Simulation summary

crystal	space group	case	method	remark	result
marcasite-type FeSe2	Pnnm	+1% biaxial strain in the (010) plane	LDA+U	-	ΔE vs. the undeformed cell 2.840 meV atom⁻¹; average in-plane stress (tensile positive) 2.931 GPa
trigonal In3GaTe2Se2	P3m1	under biaxial strain of +2.4% in the (0001) plane	r²SCAN+D3(BJ)	-	ΔE vs. the undeformed cell 7.935 meV atom⁻¹; average in-plane stress (tensile positive) 1.624 GPa
alpha-cristobalite silicon(IV) oxide	P41212	under +1.5% shear between [110] and [001]	non-SCC DFTB (tight binding)	-	ΔE vs. the undeformed cell 0.673 meV atom⁻¹; shear stress σ_s 1.069 GPa
Ge2NCl	-	sheet, +2% biaxial strain in its plane	DFT-PBE	-	ΔE vs. the undeformed cell 1.612 meV atom⁻¹; mean normal membrane stress (tension positive) 0.763 N/m
orthorhombic CoCu3	Cmmm	under biaxial strain of -1.5% in the (001) plane	MEAM (force field)	-	ΔE vs. the undeformed cell 4.459 meV atom⁻¹; average in-plane stress (tensile positive) -4.083 GPa
Mg2Zn5O7	R3m	+0.5% biaxial strain in the (10-10) plane	MACE-MPA-0+D3(BJ) (machine-learned potential)	-	ΔE vs. the undeformed cell 0.362 meV atom⁻¹; average in-plane stress (tensile positive) 0.951 GPa
elemental gallium-II	I-43d	+3% strain applied along the [110] axis	PET-OMat-S (machine-learned potential)	-	ΔE vs. the undeformed cell -3.258 meV atom⁻¹; axial stress under uniaxial loading (tensile positive) -0.737 GPa
defect chalcopyrite zinc indium selenide	-	under biaxial strain of +2% in the (001) plane	DFT-PBEsol	doubtful: the pseudopotential, basis or grid may have caused an error	ΔE vs. the undeformed cell 4.456 meV atom⁻¹
Hf3ZrS7Se	Cm	+2.4% uniaxial strain along [010], other dimensions held	PET-OMat-S+D3(BJ) (machine-learned potential)	-	ΔE vs. the undeformed cell 5.241 meV atom⁻¹; axial stress under uniaxial loading (tensile positive) 3.120 GPa
orthorhombic TaNb2C3	Immm	under +1.5% shear between [010] and [100]	PET-OMat-S (machine-learned potential)	-	ΔE vs. the undeformed cell 1.020 meV atom⁻¹; shear stress σ_s 1.958 GPa
Mg2ZnO3	P-3m1	-1.2% biaxial strain in the (0001) plane	r²SCAN+D4	-	ΔE vs. the undeformed cell 3.463 meV atom⁻¹; average in-plane stress (tensile positive) -5.024 GPa
chalcopyrite CGSe	-	under biaxial strain of +0.75% in the (001) plane	PET-OMat-S (machine-learned potential)	-	ΔE vs. the undeformed cell 0.578 meV atom⁻¹; average in-plane stress (tensile positive) 0.547 GPa
tetragonal Sn3SeTe2	I4/mmm	under +5.4% shear between [001] and [100]	DFT-PBE	-	ΔE vs. the undeformed cell 4.777 meV atom⁻¹; shear stress σ_s 0.853 GPa
O3-NaRhO2	R-3m	+3% biaxial strain parallel to (0001), zero out-of-plane strain	DFT-PBEsol	-	ΔE vs. the undeformed cell 20.49 meV atom⁻¹; average in-plane stress (tensile positive) 10.05 GPa
AlGaO3	R3c	+1% biaxial strain in the (11-20) plane	MACE-MPA-0 (machine-learned potential)	-	ΔE vs. the undeformed cell 2.287 meV atom⁻¹; average in-plane stress (tensile positive) 3.872 GPa
monoclinic AgInCl4	C2/m	+1.5% biaxial strain parallel to (100), zero out-of-plane strain	PET-OMAD-S+D3(BJ) (machine-learned potential)	-	ΔE vs. the undeformed cell 2.392 meV atom⁻¹; average in-plane stress (tensile positive) 1.032 GPa
monoclinic HfZrTi2Si4	Pm	+2.25% biaxial strain parallel to (010), zero out-of-plane strain	SevenNet-l3i5 (machine-learned potential)	-	ΔE vs. the undeformed cell 16.11 meV atom⁻¹; average in-plane stress (tensile positive) 6.615 GPa
tetragonal Sn3SSeTe	I4mm	under biaxial strain of -2% in the (100) plane	CHGNet 0.3.0 (machine-learned potential)	-	ΔE vs. the undeformed cell 0.921 meV atom⁻¹; average in-plane stress (tensile positive) -0.236 GPa
rhombohedral GeSiC2	R3m	under biaxial strain of +0.5% in the (11-20) plane	PET-OMAD-S (machine-learned potential)	-	ΔE vs. the undeformed cell 0.821 meV atom⁻¹; average in-plane stress (tensile positive) 2.360 GPa
tetragonal Ba2TiSnO6	P4/mmm	under biaxial strain of -1.5% in the (001) plane	DFT-PBEsol	-	ΔE vs. the undeformed cell 6.746 meV atom⁻¹; average in-plane stress (tensile positive) -5.288 GPa
monoclinic Sn3SiGe4	Cm	under biaxial strain of -0.5% in the (001) plane	MACE-MPA-0 (machine-learned potential)	-	ΔE vs. the undeformed cell 0.346 meV atom⁻¹; average in-plane stress (tensile positive) -0.411 GPa
trigonal Zn2NCl	P3m1	under biaxial strain of +2% in the (0001) plane	DFT (LDA)	-	ΔE vs. the undeformed cell 8.300 meV atom⁻¹; average in-plane stress (tensile positive) 4.078 GPa
orthorhombic PbGe9	Imm2	-4.5% axial strain along [100] at fixed cross-section	PET-OMAD-S (machine-learned potential)	-	ΔE vs. the undeformed cell 16.62 meV atom⁻¹; axial stress under uniaxial loading (tensile positive) -5.027 GPa
monoclinic GaAlSb2	Cm	+3% axial strain along [010] at fixed cross-section	DFT (r2SCAN)	-	ΔE vs. the undeformed cell 8.038 meV atom⁻¹; axial stress under uniaxial loading (tensile positive) 2.901 GPa
monoclinic Pb3Zr2TiO9	Cm	+1.5% strain applied along the [001] axis	CHGNet 0.3.0+D3(BJ) (machine-learned potential)	-	ΔE vs. the undeformed cell 0.978 meV atom⁻¹; axial stress under uniaxial loading (tensile positive) 1.580 GPa
Na2Pt	P63/mmc	+1.5% biaxial strain in the (10-10) plane, other dimensions held	DFT (LDA)	-	ΔE vs. the undeformed cell 2.267 meV atom⁻¹; average in-plane stress (tensile positive) 1.214 GPa
tetragonal Cs2PbSnCl6	P4/mmm	under +3.6% shear between [110] and [001]	PET-MAD-S 1.6 (machine-learned potential)	-	ΔE vs. the undeformed cell 0.826 meV atom⁻¹; shear stress σ_s 0.206 GPa
monoclinic Pb7S5Te2	C2/m	+1.5% axial strain along [010] at fixed cross-section	DFT-PBEsol	-	ΔE vs. the undeformed cell 1.760 meV atom⁻¹; axial stress under uniaxial loading (tensile positive) 1.332 GPa
CSi3	P3m1	+1.2% uniaxial strain along [0001]	DFT-PBEsol	doubtful	ΔE vs. the undeformed cell 0.998 meV atom⁻¹
GeSi5N8	Pm	-1.6% biaxial strain in the (001) plane	SevenNet-0+D3(BJ) (machine-learned potential)	-	ΔE vs. the undeformed cell 7.376 meV atom⁻¹; average in-plane stress (tensile positive) -6.952 GPa
tetragonal LaPd2P2	I4/mmm	+3.6% biaxial strain parallel to (001), zero out-of-plane strain	PET-OMat-S (machine-learned potential)	-	ΔE vs. the undeformed cell 31.85 meV atom⁻¹; average in-plane stress (tensile positive) 7.383 GPa
tetragonal Hf2ZrTiO8	P-42m	under biaxial strain of -2.4% in the (001) plane	DFT-PBEsol	-	ΔE vs. the undeformed cell 19.54 meV atom⁻¹; average in-plane stress (tensile positive) -12.41 GPa